First-principles data

Q: What does CCSD(T)//ωB97X-D3(BJ) give for the protolytic cleavage of a ligand from ZrCl4 by (CH3)2NNH2 yielding Zr(CH3N(CH3)NH)Cl3 and HCl in the gas phase (remark: the same calculation in ωB97M-V missed its lab check on transition metals' reaction enthalpies)?
A: The ΔrH(298 K) is -3.5 kJ/mol.

Q: What does PBE0-D3(BJ)//ωB97X-D3(BJ) give for vapor-phase SiCl2 insertion into a bond of SiH(CH3)3 producing CH3SiH(CH3)SiCl2CH3?
A: The ΔrH(298 K) is -170.6 kJ/mol.